Simulation summary

Compound, Symmetry, System, Method, Result
Zr3AlC2 MAX phase, -, -, r²SCAN+SOC, density of states within about 0.4 eV of the Fermi level 0.271 states/eV per atom
Hf3TiC3N, Amm2, -, DFT (PBEsol), reflectance at 589 nm 36.46 %; refractive index at 589 nm 3.209; extinction coefficient at 589 nm 1.577; refractive index at 193 nm 2.092; extinction coefficient at 193 nm 1.946
Ag6BiAsO8, "R3, No. 146", -, r2SCAN meta-GGA, bulk modulus 74 GPa
LaFe2PN, Cmcm, -, PBEsol+DMFT, largest lasting moment of a d shell in the paramagnet 0.601 μB; largest instantaneous moment of a d shell 1.927 μB; mass enhancement of the quasiparticles 1.710
ordered Zr0.5Ti0.5B2, "P6/mmm, No. 191", -, SevenNet-l3i5 (machine-learned potential), formation energy -1.0 eV/atom
Ag2MnSnS4, "I-4, No. 82", "bismuth atom occupying a tin lattice site (BiSn), 1 in every 4 substituted", r²SCAN+rVV10, substitution energy 1.5 eV
hexagonal WSi2, P6222, "Be substituting for Si, 1 in 18", r2SCAN meta-GGA, lattice constant a 4.601 Å; lattice constant c 6.503 Å; mean distance from the doped site to its 10 nearest neighbours 2.575 Å; change in volume per atom -0.694 %
Mg2AgGaS4, "I-42m, No. 121", "(100) surface plane, 14.2 Å thick film", SevenNet-0 (machine-learned potential), surface energy 0.8 J/m2